Crystal	Space group	System	Functional	Remark	Result
C₁₀H₁₀O₄S₂	P1̄, No. 2	at 2 GPa	HSE06+D3	-	computed min. direct gap 4.002 eV; harmonic mean of the directional hole effective masses 1.342 m_0
ordered Al₀.₅Ga₀.₅SbO₄	Cm, No. 8	-	TPSS	doubtful: it includes the strain energy of another functional's geometry	formation energy per atom -1.82 eV per atom